{"formula": "rhombohedral ordered Sr0.5Ca0.5CO3", "sg": "R-3", "xc": "MACE-MPA-0 (machine-learned potential)", "remark": "doubtful: the cell and its end members may not have kept one structure", "energy of mixing from CaCO3 and SrCO3 in the R-3c structure [meV/atom]": -2.168}